DFT results

AlB2N3 (Cmc21), at 16 GPa | HSE06@PBE | theoretical band gap: 5.8 eV
ZrWO5 (Pm) | DFT-PBEsol | formation energy: -2.7 eV/atom
Ge3Si3N8 (Pm), +1% uniaxial strain along [001], other dimensions held | PBEsol+D3(BJ) | hole mass (harmonic mean over directions): 1.186 m_e
Sn5S2Se3 (C2/m) | DFT-PBEsol | formation energy: -0.4 eV/atom
TaSi2C3 (Imm2) | r2SCAN+rVV10 (remark: doubtful: it includes the strain energy of another functional's geometry) | formation energy: 0.3 eV/atom
GaAl3O6 (Cm) | DFT (LDA) (remark: doubtful: it includes the strain energy of another functional's geometry) | formation energy: -2.9 eV/atom
WGeSi (Cmcm), -1.6% uniaxial strain along [100] | SCAN | volume: 14 Å³/atom
WMo3SeTe7 (Pm), +0.8% biaxial strain in the (001) plane | r2SCAN+D3(BJ) | longest distance from Te to its first shell of neighbours: 2.829 Å | strain normal to the (001) plane: -1.264 %
InGaAlSb3 (P3m1), +3.6% uniaxial strain along [11-20], other dimensions held | MACE-MPA-0 (machine-learned potential) | lowest optical phonon at the zone centre (negative if imaginary): 40.03 cm⁻¹
HfWTi2O8 (Cmm2) | MS2 | magnetic moment: 0.2 μB/atom
Co2AgAl (P-6m2) | SCAN | theoretical band gap: 0.0 eV
PbSnSSe (Amm2) | rev-vdW-DF2 | volume: 26 Å³/atom
Ge2NBr, nanosheet, on the lattice of Ge2NI | PW91 | theoretical band gap: 1.2 eV
Ru3PtNi3Ge4 (P3m1), -2.25% biaxial strain in the (0001) plane | DFT-PBEsol | volume: 13 Å³/atom
Ta2Mo2SSe7 (P3m1) | rev-vdW-DF2 | density of states within about 0.4 eV of the Fermi level: 0.356 states/eV per atom
WMoTe4 (Cm), +0.8% uniaxial strain along [010] | DFT-PBE | theoretical smallest direct gap: 1.001 eV